First-principles data

Q: What does r2SCAN give for a B-for-In substitution neighboring a H interstitial defect (B_In–Hᵢ) in zinc blende InP (charge -1, C3v symmetry, local vibrational mode: the 4th highest of 7 found about its light atoms) (remark: the defect has a further local mode, which wasn't calculated)?
A: The kinetic energy distribution (KED) fraction for the B atom in the defect is 0.65, the largest single-atom fractional contribution to the mode kinetic energy among the 3 P neighbors 2.07 Å away from the B of the defect is 0.10, the squared amplitude of the normalized mass-weighted eigenvector on a P atom 2.07 Å from the defect B, 2nd largest of 3 such values is 0.10, the 3rd largest fractional contribution to the mode kinetic energy among the 3 P neighbors 2.07 Å away from the B of the defect is 0.09, the kinetic energy distribution (KED) fraction for the H atom in the defect is 0.05 and the tilt of the defect B atom's oscillation direction away from ⟨111⟩ is 0 °.

Q: What does r2SCAN on HSE06 geometries give for a N-for-O substitution neighboring a vacant Al site (NO–VAl) in θ-Al₂O₃ (C2/m) (charge -3, spin 1/2, on the Al site with 4 O at a mean 1.77 Å and the O site with 3 Al at a mean 1.83 Å, about Cs symmetry, nucleus: Al with 6 O at 1.84 to 1.97 Å, part of the defect, 3.87 Å from the atom with the most spin)?
A: The ²⁷Al quadrupolar coupling constant is 4.90 MHz and the Voronoi spin population of the atom is 0.000 electrons.

Task: estimate the LC-ωPBE-D3(BJ)/SMD//B3LYP-D4 result for hydrolytic Si–N scission by the acid H₃O⁺(aq) in a Si(OH)₃-NHSiH₃ cluster representing silicon nitride (no further explicit waters, etchant at 1 mol/L, associative path) (remark: this method missed its lab check; no saddle was found, so a constrained structure stands in for it; with so few waters the separated reactants lie too high, so the etchant seems too reactive).
Answer: Gibbs free energy of the first transition state (Si-O bond formation) relative to the separated reactants at 25 °C -26.5 kJ/mol

Task: estimate the PBEsol on HSE06 geometries result for a Ga-for-Zr substitution neighboring a F interstitial defect (Ga_Zr–Fᵢ) in monoclinic ZrO₂ (P2₁/c) (charge -1, spin 1/2, about C1 symmetry, nucleus: Zr with 8 O at 2.05 to 2.36 Å, 2.22 Å from the atom with the most spin) (remark: this charge is never the stable one; the isotropic part is numerically unsure by about 3 MHz; the isotropic part lacks core polarization).
Answer: ⁹¹Zr isotropic hyperfine coupling constant 10.4 MHz

Q: What does LDA + Kubo-Greenwood on PBEsol geometries give for antisite disorder in CoSi₂ (Fm3̄m) (long-range order parameter 0.74, where 1 is ordered and 0 random, begun with parallel moments, atoms at rest, averaged over directions) (remark: not checked against measurements; not fully relaxed)?
A: The ρ0↑ (↑ = spin parallel to the starting moments) is 300 μΩ cm and the spin-down residual resistivity (spin antiparallel to the initial moments) is 330 μΩ cm.

Task: estimate the ωB97M-V//r2SCAN+rVV10 result for HNMe2 adsorbed on GaN(0001), with three F for every four top Ga atoms (coverage 0.95 per nm², intact) (remark: not checked against measurements; the slab has an unscreened polarization field; a bond of the surface opens).
Answer: adsorption energy, defined as E(adsorbate/surface) − E(surface) − E(free adsorbate) -2.38 eV

Task: estimate the PBEsol result for the band of the Ru-O stretch of O bonded to Hf and three Ru (3 modes per cell) at the reacting site after the step Hf(NMe2)4 → Hf(NMe2)3* + NMe2* on Ru(0001) with hcp-site O at one-quarter-monolayer coverage in a (2×2) arrangement (1.0 nm² cell) (remark: the product may have lower forms).
Answer: average length of the stretching bonds 2.082 Å

Task: estimate the HSE06 on r2SCAN+rVV10 geometries result for polar orthorhombic (Pca21) Hf0.5Zr0.5O2 with N on 3.12% of the anion sites and compensating vacancies on 1.56% of the O sites ((111) film at +2% biaxial strain, one quasi-random Hf16Zr16O61N2 cell, lowest unconstrained path found for polarization reversal in 32 formula units).
Answer: calculated bandgap (at the transition state) 4.84 eV

Q: What does PBE0-D3(BJ)/SMD//B3LYP-D4 give for the oxidation of the Si-C bond in the SiC-or-SiCO model cluster Si(OH)F₂-CH₂SiH₃ by H₂O₂ in the presence of F⁻ in water (3 further explicit waters, etchant at 1 mol/L, its parts already together, multistep oxidation) (remark: this method missed its lab check)?
A: The free energy of the pre-reaction complex with respect to the isolated reactants at 25 °C is 6.7 kJ/mol, the Gibbs free energy of the first transition state (Si-F bond formation) relative to the separated reactants at 25 °C is 29.4 kJ/mol, the Gibbs free energy of the first intermediate (adduct) relative to the separated reactants at 25 °C is 1.2 kJ/mol, the G_rel of TS2 (Si–O forming, 3 × H transfer, 25 °C, zero at isolated reactants) is 70.5 kJ/mol, the relative Gibbs energy of the adduct INT2 (25 °C, separated reactants as zero) is 46.1 kJ/mol and the Gibbs energy of the third transition state relative to the separated reactants (C-O forms, Si-C breaks, O-O breaks and H transfer, 25 °C) is 117.1 kJ/mol.

Q: What does r2SCAN on r2SCAN+rVV10 geometries give for a surface O atom (bonded to H, and to Si of the adsorbate; donating an H bond to O; 1.4 Å above the adsorbate-free surface's top heavy atom) beside reacted SiF2 (turned into F2HOSi (with OH from the slab, on Si)) on Si(100)-(2×1), with one OH and one H on each dimer, and every OH on the same side of the row (coverage 0.85 per nm²) (remark: the surface is metastable, as it has a lower form; other products may be lower)?
A: The net Bader charge of the oxygen atom in the ground state is -1.47 e and the final-state Bader charge of O, including the core-hole charge is -0.84 e.

Task: estimate the LC-ωPBE-D3(BJ)/SMD//B3LYP-D4 result for the splitting of the Ge-Ge bond by aqueous F⁻ in the GeH₂(GeH₃)-GeH₃ cluster representing germanium (6 further explicit waters, etchant at 1 mol/L, direct path with no adduct) (remark: this method missed its lab check; ωB97M-V's barriers for Ge and SiGe are far above those from measured etch rates).
Answer: Gibbs free energy barrier at 25 °C (largest rise from the reactants or any preceding minimum) 157.0 kJ/mol and log10 of the per-bond transition state theory rate in s⁻¹ at 25 °C in 1 M etchant -14.7

Task: estimate the HSE06 + transition-state theory with a kT/h prefactor result for a single O vacancy in the near-interface region of an amorphous Al₂O₃/(2̄01)-oriented β-Ga₂O₃ structure (5.0 Å into the amorphous Al2O3 from interface 1, total charge +2, reaction: H in the O vacancy + H on a nearby anion → the vacancy + H2) (remark: one path at one site in one model; not checked against measurements).
Answer: log10(k_forward [s⁻¹]), ZPE included, at 125 °C 10.0, log10(k_forward [s⁻¹]), ZPE included, at 400 °C 11.4, log10 of the reverse-reaction rate per second with zero-point vibrational energy correction, 125 °C -3.2 and log10 of the reverse-reaction rate per second with zero-point vibrational energy correction, 400 °C 3.6

Q: What does r2SCAN+rVV10 give for the reaction Si-O + H2S → Si-SH + H-O of one molecule with one Si-O bond in SiCO glass without hydrogen (carbon content 9 at.%, represented by Si₄₂C₁₀O₆₄) (at one 1.63 Å bond picked as typical, with the attacked Si bonded to 4 O, and the leaving O to 2 Si at an angle of 134° to the bond, in the product) (remark: the glass is a bond-switching model)?
A: The Si–O distance (attacked atom to leaving atom) is 2.23 Å, the Si···S separation of the attacked centre and the guest molecule's S is 2.13 Å, the d(S_molecule–H_transferred) is 2.75 Å and the separation between the departing oxygen and the hydrogen being transferred is 0.98 Å.

Q: What does r2SCAN give for vacancy-assisted Al migration in TiSi₂ (Cmcm) (on Si's site, paired with a vacancy of Si, axes a < c < b)?
A: The Bader charge on Al at the saddle point is 1.16 e, the local magnetic moment on Al in the transition state is 0 μB, the saddle-point relaxation volume is -2.7 Å^3, the minimum Al-Si distance at the transition state is 2.51 Å and the minimum Al-Ti distance at the transition state is 2.69 Å.

Task: estimate the LDA + Kubo-Greenwood on PBEsol geometries result for amorphous Ru₃₆Ta₅₄C₁₀ (a-Ru₃₆Ta₅₄C₁₀) (melt-quenched, atoms at rest) (remark: the same calculation in r2SCAN missed its lab check on glasses; a learned potential made the glass).
Answer: residual electrical resistivity 144 μΩ cm

Q: What does r2SCAN with a full core hole give for an O atom (neighbours In at 2.11 Å (which has 5 O), In at 2.15 Å (6 O), In at 2.22 Å (6 O), In at 2.40 Å (6 O)) in amorphous In-Ga-Zn oxide (In:Ga:Zn = 3:2:1) (defect-free, quenched sample 7, 1 eV broadening, energy scale calibrated to ZnO's measured peak) (remark: not checked against measurements; a learned potential made the glass)?
A: The O K-edge XAS peak cross-section (1st of 3 peaks) is 1.07 Mb, the maximum cross-section σ_max of O K-edge absorption peak 2 of 3 is 0.86 Mb and the absolute height of the 3rd of 3 oxygen K-edge absorption peaks is 0.39 Mb.

Task: estimate the PBEsol on r2SCAN+rVV10 geometries result for Ta-site-substituted KTaO₃ in the perovskite structure (2 Nb per 8 f.u.) (one quasi-random cell, stress-free, space group Cm, pseudocubic axes a ≤ b ≤ c) (remark: not checked against measurements).
Answer: ⟨Z*aa⟩ of Ta 8.81 e, average Born effective charge of Ta along the b axis 8.81 e, mean Z*cc(Ta) 8.65 e, ⟨Z*aa⟩ of O -3.30 e, average Born effective charge of O along the b axis -3.30 e and mean Z*cc(O) -3.24 e

Task: estimate the rev-vdW-DF2 with HSE06 band edges result for a Ba-for-Al substitution (BaAl) in InAl₃As₄ (P4̄3m) (an ordered alloy, with the pure elements as reservoirs) (remark: not converged with the cell's size; not checked against measurements).
Answer: defect formation enthalpy with the Fermi energy at midgap 1.48 eV and equilibrium charge state for a mid-gap Fermi level -1 e

Task: estimate the optB88-vdW on rev-vdW-DF2 geometries result for an ordered monolayer of the thiol C4H10S (R-SH → RS* + H*, R = butyl, H* on a surface anion) on bare (101̄0) surface of AlN (4.32 molecules per nm², 2 per cell) (remark: this kind of calculation missed its lab check; such changes were mostly too negative).
Answer: ΔΦ (vacuum level shift, no band bending) -0.35 eV

Task: estimate the HISS result for an As vacancy near the interface of Al2O3 on As-terminated GaAs(001) (9.4 Å into the GaAs from interface 1, the upper As-terminated (001) face of GaAs against Al2O3, at a site bonded to 4 Ga) (remark: one site in one model; a metastable level in HSE06; the defect moves or rebonds away from this site; not converged with the cell's size; the same calculation in HSE06 missed its lab check).
Answer: ε(-1/-2) − E_VBM, GaAs 1.49 eV and ε(-2/-3) − E_VBM, GaAs 0.76 eV

Task: estimate the PBEsol on r2SCAN geometries result for a recoiling Te atom in Sb₂Te₃ (tetradymite structure, bonded to 3 Sb, 140-atom cell at 0 K, at r2SCAN+rVV10's lattice, kicked along [-0.48 1 -0.52 -0.01], 46° from pointing at a bonded neighbour, on a line that passes 0.2 Å from the Te atom 4.3 Å ahead, one trajectory after a recoil of 14.3 eV) (remark: not checked against measurements).
Answer: trajectory's peak potential energy above that of the defect-free crystal 8.72 eV

Q: What does ωB97M-V/SMD//B3LYP-D4 give for aqueous-phase Sc–O bond scission by HF + H₃O⁺ in the Sc₂O₃ model cluster ScCl₂(H₂O)-OSc(OH)₂(H₂O) (3 further explicit waters, etchant at 1 mol/L, its parts already together, a path on which the metal first binds the new group) (remark: this method missed its lab check; the metal has fewer neighbors than in many solids, so may react far more easily than its film; the metal may hold too few waters; ωB97M-V's barriers on metals are below measured ones; forms with a further bridge, which can be much lower, were left out)?
A: The Gibbs free energy barrier at 25 °C (largest rise from the reactants or any preceding minimum) is 44.4 kJ/mol and the base-10 logarithm of the per-bond Eyring rate in s⁻¹ at 25 °C and a pre-associated etchant concentration of 1 mol L⁻¹ is 5.0.

Task: estimate the transition-state theory with Eckart tunneling on PBE0-D3(BJ)//ωB97X-D3(BJ) result for the gas-phase protolysis SiF3CH3 + HF → SiF4 + CH4 (remark: the same calculation in ωB97M-V missed its lab check on rates).
Answer: log10 k at 100 °C (high-pressure limit, k in cm³ molecule⁻¹ s⁻¹) -33.0, log10 k at 200 °C (high-pressure limit, k in cm³ molecule⁻¹ s⁻¹) -28.9, log10 k at 300 °C (high-pressure limit, k in cm³ molecule⁻¹ s⁻¹) -26.2 and log10 k at 400 °C (high-pressure limit, k in cm³ molecule⁻¹ s⁻¹) -24.2

Q: What does DD-RSH-CAM give for a Nb-for-B substitution (NbB) in zinc blende BP (remark: a charge may not be stable; unreliable, as a larger cell changes the relaxation energy greatly)?
A: The Franck–Condon relaxation energy on electron trapping by the +1 charge state is 0.40 eV and the average vibrational quantum for electron capture by a centre of charge +1 is 26 meV.